Computed values

LAK on r²SCAN geometries predicts that an O atom (bonded to 2 Ga; 3.61 Å from the defect) at interstitial H (charge -1; as H on metal; nearest metals Ga at 1.6 Å, Ga at 2.1 Å, Ga at 3.0 Å, Ga at 3.1 Å and Zn at 3.3 Å) in amorphous gallium-zinc oxide (5:1 Ga:Zn) (remark: such values missed their lab check; a learned potential made the glass; usually not the lowest form at this charge; includes a lasting rearrangement of the glass) has a ¹⁷O C_Q of -5.30 MHz. LAK on r²SCAN geometries gives an O atom (bonded to 4 In; 2.69 Å from the defect) at interstitial H (charge +1; as a hydroxyl; nearest metals Ga at 2.3 Å, In at 2.6 Å, In at 2.8 Å, In at 3.0 Å and In at 3.0 Å) in amorphous indium-gallium oxide (3:1 In:Ga) (remark: such values missed their lab check; a learned potential made the glass) a ¹⁷O C_Q of 1.86 MHz. LAK on r²SCAN geometries predicts that an O atom (bonded to 1 In and 3 Zn at 1.94 to 2.20 Å) in amorphous In-Zn oxide (In:Zn = 1:3) (defect-free, quenched sample 2) (remark: such values missed their lab check; a learned potential made the glass) has a ¹⁷O C_Q of 1.53 MHz. LAK on r²SCAN geometries predicts that an O atom (bonded to 1 In, 1 Ga and 2 Zn; 2.18 Å from the defect) at interstitial H (charge -1; as a hydroxyl; nearest metals Zn at 2.4 Å, Zn at 2.5 Å, Zn at 2.8 Å, In at 2.9 Å and Ga at 2.9 Å) in amorphous In-Ga-Zn oxide (In:Ga:Zn = 1:3:2) (remark: such values missed their lab check; a learned potential made the glass; metals trap two of the electrons, and in HSE06 such forms are almost never as stable as charge +1) has a ¹⁷O C_Q of 4.57 MHz. HSE06 on r²SCAN geometries predicts that an O atom (bonded to 1 In and 3 Zn; 3.07 Å from the defect) at interstitial H (charge -1; as a hydroxyl; nearest metals Zn at 2.3 Å, Zn at 2.4 Å, In at 2.5 Å, Ga at 2.6 Å and Ga at 2.8 Å) in amorphous In-Ga-Zn oxide (In:Ga:Zn = 1:1:2) (remark: such values missed their lab check; a learned potential made the glass; it may ionize in a larger cell; metals trap two of the electrons, and in HSE06 such forms are almost never as stable as charge +1) has a ¹⁷O C_Q of 1.97 MHz. DFT (r2SCAN) gives an O atom (bonded to 3 In and 1 Zn; 3.21 Å from the defect) at interstitial H (charge +1; as a hydroxyl; nearest metals In at 2.6 Å, In at 2.7 Å, In at 2.8 Å, Ga at 2.8 Å and Zn at 2.9 Å) in amorphous InGaZnO4 (cooled at 270 K/ps) (remark: such values missed their lab check; a learned potential made the glass; includes a lasting rearrangement of the glass) a ¹⁷O C_Q of 2.54 MHz and a quadrupolar asymmetry parameter ηQ of 0.66. HSE06 on r²SCAN geometries predicts that an O atom (bonded to 2 In and 1 Ga; 3.89 Å from the defect) at interstitial H (charge +1; as a hydroxyl; nearest metals Ga at 2.3 Å, Ga at 2.4 Å, Ga at 2.6 Å, Zn at 2.7 Å and In at 2.7 Å) in amorphous In-Ga-Zn oxide (In:Ga:Zn = 2:2:1) (remark: such values missed their lab check; a learned potential made the glass) has a ¹⁷O C_Q of 5.08 MHz. DFT (r2SCAN) predicts that an O atom (bonded to 3 In and 1 Zn; 3.77 Å from the defect) at an O vacancy (charge 0; the missing O was bonded to 2 In, 1 Ga and 1 Zn; nearest metals Ga at 1.3 Å, In at 2.0 Å, In at 2.4 Å, Zn at 2.5 Å and In at 3.5 Å) in amorphous InGaZnO_x (In/Ga/Zn molar ratio 4/1/1) (remark: such values missed their lab check; a learned potential made the glass) has a ¹⁷O C_Q of 3.05 MHz and a quadrupolar asymmetry parameter ηQ of 0.82. DFT (r2SCAN) gives an O atom (bonded to 2 In, 1 Ga and 1 Zn; 2.90 Å from the defect) (the lower in coupling of 2 such) at an O vacancy holding one H (charge +1; as H on metal; the missing O was bonded to 2 In and 2 Zn; nearest metals Zn at 1.8 Å, Zn at 1.9 Å, In at 2.2 Å, In at 2.6 Å and Ga at 3.4 Å) in amorphous InGaZnO_x (In/Ga/Zn molar ratio 2/1/2) (remark: such values missed their lab check; a learned potential made the glass; the sign means little, as η is near 1) a ¹⁷O C_Q of -3.05 MHz and a quadrupolar asymmetry parameter ηQ of 0.91. HSE06 on r²SCAN geometries gives an O atom (bonded to 2 In and 2 Zn; 3.53 Å from the defect) at an O vacancy (charge 0; the missing O was bonded to 1 In and 3 Zn; nearest metals Zn at 1.5 Å, Zn at 1.7 Å, Zn at 1.7 Å, Zn at 2.7 Å and In at 3.0 Å) in amorphous indium-zinc oxide (1:1 In:Zn) (remark: such values missed their lab check; a learned potential made the glass; it may ionize in a larger cell; includes a lasting rearrangement of the glass; the sign means little, as η is near 1) a ¹⁷O C_Q of 1.04 MHz. LAK on r²SCAN geometries gives an O atom (bonded to 2 In, 1 Ga and 1 Zn; 3.91 Å from the defect) at an O vacancy (charge 0; the missing O was bonded to 2 In and 1 Ga; nearest metals Ga at 1.6 Å, In at 1.8 Å, In at 1.9 Å, In at 3.1 Å and Ga at 3.3 Å) in amorphous InGaZnO_x (In/Ga/Zn molar ratio 4/2/3) (remark: such values missed their lab check; a learned potential made the glass) a ¹⁷O C_Q of 2.21 MHz. DFT (r2SCAN) predicts that an O atom (bonded to 4 In; 4.00 Å from the defect) at interstitial H (charge +1; as a hydroxyl; nearest metals In at 2.6 Å, In at 2.6 Å, In at 2.9 Å, In at 3.2 Å and Ga at 3.4 Å) in amorphous indium-gallium oxide (2:1 In:Ga) (remark: such values missed their lab check; a learned potential made the glass) has a ¹⁷O C_Q of -3.47 MHz and a quadrupolar asymmetry parameter ηQ of 0.62. HSE06 on r²SCAN geometries predicts that an O atom (bonded to 2 In and 1 Ga at 1.83 to 2.21 Å) in amorphous InGaZnO_x (In/Ga/Zn molar ratio 5/1/3) (defect-free, melt-quenched sample 3) (remark: such values missed their lab check; a learned potential made the glass) has a ¹⁷O C_Q of 2.68 MHz. DFT (r2SCAN) gives an O atom (bonded to 2 In and 1 Ga; 3.45 Å from the defect) at an O vacancy holding two H (charge +2; as one H on metal and a hydroxyl; the missing O was bonded to 2 In, 1 Ga and 1 Zn; nearest metals Zn at 2.0 Å, Ga at 2.1 Å, In at 2.5 Å, In at 2.9 Å and Ga at 3.2 Å) in amorphous InGaZnO_x (In/Ga/Zn molar ratio 1/2/1) (remark: such values missed their lab check; a learned potential made the glass) a ¹⁷O C_Q of 4.91 MHz and a quadrupolar asymmetry parameter ηQ of 0.17. DFT (r2SCAN) predicts that an O atom (bonded to 3 In and 1 Zn; 2.87 Å from the defect) at an O vacancy holding one H (charge +1; as H on metal; the missing O was bonded to 2 In and 2 Zn; nearest metals Zn at 1.9 Å, In at 2.1 Å, In at 2.3 Å, Zn at 2.9 Å and Zn at 3.5 Å) in amorphous indium-zinc oxide (1:2 In:Zn) (remark: such values missed their lab check; a learned potential made the glass; the sign means little, as η is near 1) has a ¹⁷O C_Q of 2.34 MHz and a quadrupolar asymmetry parameter ηQ of 0.95. HSE06 on r²SCAN geometries predicts that an O atom (bonded to 1 In and 2 Ga; 2.72 Å from the defect) at an O vacancy (charge 0; the missing O was bonded to 3 Ga; nearest metals Ga at 1.4 Å, Ga at 1.5 Å, Ga at 2.3 Å, Ga at 2.7 Å and Ga at 3.4 Å) in amorphous indium-gallium oxide (1:5 In:Ga) (remark: such values missed their lab check; a learned potential made the glass; includes a lasting rearrangement of the glass) has a ¹⁷O C_Q of -6.30 MHz.